Calculated properties

GGA-PBEsol run on CoCuNiSi3 (R3m) finished: density of states within about 0.4 eV of the Fermi level = 0.456 states/eV per atom
optB88-vdW run on Ag1 Cu1 O3 (P2, monoclinic), 2 + 2 superlattice finished: theoretical band gap = 0.17 eV